DFT results

Within PW91, a Mg$_{In}$ center (next to 1 Au, 5 In, 3 Ni and 2 Pd) in In$_5$AuNi$_2$Pd$_2$ [No. 6] (20% Mg substitution) is found to have an electronic DOS in a window of about ±0.4 eV centered on the Fermi energy of 0.446 states/eV per atom.

Within PBEsol, a V$_{Hf}^{0}$ center in cubic Laves phase Zn$_2$Hf (24-atom supercell) (remark: doubtful: the average over energy may be far from the value at the Fermi level itself, and can even change the other way) is found to have an electronic DOS in a window of about ±0.4 eV centered on the Fermi energy of 0.723 states/eV per atom.

Within SCAN, Au4N3Br2Cl [C2] is found to have an electronic DOS in a window of about ±0.4 eV centered on the Fermi energy of 0.320 states/eV per atom.

PbSnSi$_4$Ge$_6$ [No. 21] was studied in PBEsol, where its electronic DOS in a window of about ±0.4 eV centered on the Fermi energy equals 0.080 states/eV per atom and its SnSi$_2$Ge$_3$–PbSi$_2$Ge$_3$ mixing energy (I$\bar{4}$m2 endmembers as reference) equals 0.863 meV per atom.

Within PBEsol, a Sc$_{Ti}$ center in TiSi [No. 65] (site fraction 1/16) is found to have an electronic DOS in a window of about ±0.4 eV centered on the Fermi energy of 0.602 states/eV per atom.

Fe substituting for Ru in Ru2NiAl3 [Cmmm] (25% Fe) was studied in PBE (remark: doubtful), where its electronic DOS in a window of about ±0.4 eV centered on the Fermi energy equals 0.402 states/eV per atom.

HfTiCN [No. 123] (biaxially strained by +0.5% in the ordered crystal's own (001) plane) was studied in PBE, where its electronic DOS in a window of about ±0.4 eV centered on the Fermi energy equals 0.287 states/eV per atom.

Within rSCAN, a Pb$_{Sn}$ center in SnKO$_3$ [No. 99] (25% Pb substitution) (remark: doubtful) is found to have an electronic DOS in a window of about ±0.4 eV centered on the Fermi energy of 0.739 states/eV per atom.

A Ga$_{Si}$ center (site 2 of 4) in PdTiZr$_2$Si$_4$ [No. 6] (12.5% Ga substitution) was studied in PBE, where its electronic DOS in a window of about ±0.4 eV centered on the Fermi energy equals 0.548 states/eV per atom.

WTaS$_3$Se [No. 156] was studied in vdW-DF-cx (remark: doubtful), where its electronic DOS in a window of about ±0.4 eV centered on the Fermi energy equals 0.343 states/eV per atom.

Within PBE, a Ni$_{Pt}$ center in PtIrMo$_6$ [No. 200] (site fraction 1/4) (remark: doubtful: the average over energy may be far from the value at the Fermi level itself, and can even change the other way) is found to have an electronic DOS in a window of about ±0.4 eV centered on the Fermi energy of 1.097 states/eV per atom.

An As$_{Si}$ center (next to 3 Hf, 2 Si and 4 Ti) in TiHfSi$_2$ [No. 31] (site fraction 1/16) was studied in r²SCAN+SOC, where its electronic DOS in a window of about ±0.4 eV centered on the Fermi energy equals 0.323 states/eV per atom.

A V$_{Ru}^{0}$ center in RuTaN [No. 129] (24-atom supercell) was studied in PBE, where its electronic DOS in a window of about ±0.4 eV centered on the Fermi energy equals 0.585 states/eV per atom.

Within PBE+D3(BJ), a V$_{S}^{0}$ center (site 3 of 3) in WNbS$_3$Te [No. 156] (24-atom supercell) (remark: doubtful) is found to have an electronic DOS in a window of about ±0.4 eV centered on the Fermi energy of 0.586 states/eV per atom.

Within rev-vdW-DF2, Ti2SiGe [Pmma] is found to have an electronic DOS in a window of about ±0.4 eV centered on the Fermi energy of 0.619 states/eV per atom.

Within PBEsol, a Ge$_{i}^{0}$ center in GeSi$_7$ [No. 146] (32-atom supercell) is found to have an electronic DOS in a window of about ±0.4 eV centered on the Fermi energy of 0.243 states/eV per atom.

VNb$_2$Ta$_3$N$_6$ [No. 143] was studied in revPBE, where its electronic DOS in a window of about ±0.4 eV centered on the Fermi energy equals 0.162 states/eV per atom.

Within r²SCAN+SOC, a neutral Ti vacancy in TiTaN2 [P-3m1] (36-atom cell) is found to have an electronic DOS in a window of about ±0.4 eV centered on the Fermi energy of 0.490 states/eV per atom.

Within r²SCAN+rVV10, Zr$_2$CS MAX phase [No. 194] is found to have an electronic DOS in a window of about ±0.4 eV centered on the Fermi energy of 0.221 states/eV per atom.

Ga$_3$N$_2$P [No. 156] was studied in LDA, where its electronic DOS in a window of about ±0.4 eV centered on the Fermi energy equals 0.052 states/eV per atom.

Within LDA, a V$_{Zr}^{0}$ center (next to 3 C) in Zr$_3$Hf$_3$C$_2$N$_2$ [No. 1] (30-atom supercell) is found to have an electronic DOS in a window of about ±0.4 eV centered on the Fermi energy of 0.463 states/eV per atom.

An I$_{Se}$ center (site 2 of 3) in Hf$_2$Se$_3$Te [No. 156] (site fraction 1/12) was studied in vdW-DF2, where its electronic DOS in a window of about ±0.4 eV centered on the Fermi energy equals 0.249 states/eV per atom.

Al$_6$MoTi [No. 12] was studied in PBE, where its electronic DOS in a window of about ±0.4 eV centered on the Fermi energy equals 0.318 states/eV per atom.

HFeSe$_2$ [No. 62] was studied in PBEsol, where its electronic DOS in a window of about ±0.4 eV centered on the Fermi energy equals 0.625 states/eV per atom.

SnMo$_2$TaS$_8$ [No. 187] was studied in r2SCAN, where its electronic DOS in a window of about ±0.4 eV centered on the Fermi energy equals 0.194 states/eV per atom.

Within PBEsol, an In$_{Ir}$ center in PtIrSi$_2$ [No. 11] (site fraction 1/8) is found to have an electronic DOS in a window of about ±0.4 eV centered on the Fermi energy of 0.217 states/eV per atom.

TaMoS2Se2 [P3m1] was studied in LDA (remark: doubtful), where its electronic DOS in a window of about ±0.4 eV centered on the Fermi energy equals 0.361 states/eV per atom.

Within PBE, AlCo [No. 123] (at a (001) biaxial strain of -2%) is found to have an electronic DOS in a window of about ±0.4 eV centered on the Fermi energy of 0.432 states/eV per atom.

HfMoSe3Te [P3m1] was studied in r²SCAN+rVV10, where its electronic DOS in a window of about ±0.4 eV centered on the Fermi energy equals 0.350 states/eV per atom.

rock-salt HfC [No. 225] was studied in PBE+SOC, where its electronic DOS in a window of about ±0.4 eV centered on the Fermi energy equals 0.134 states/eV per atom.

An O$_{N}$ center in Y$_3$Cs$_3$N$_2$ [No. 189] (site fraction 1/6) was studied in PBE, where its electronic DOS in a window of about ±0.4 eV centered on the Fermi energy equals 1.043 states/eV per atom.

A neutral Au vacancy (next to 2 Ag, 6 Au and 3 In) in Au3AgIn [P3m1] (30-atom cell) was studied in vdW-DF2 (remark: doubtful), where its electronic DOS in a window of about ±0.4 eV centered on the Fermi energy equals 0.288 states/eV per atom.